First-principles data

Zr(C₂H₅)Br₃ on Al-terminated ZrAl₃(110) with the ZrAl₃-type (D0₂₃) structure by rev-vdW-DF2 => adsorbate Zr–H bond length 2.17 Å, C–C bond length in the adsorbate 1.54 Å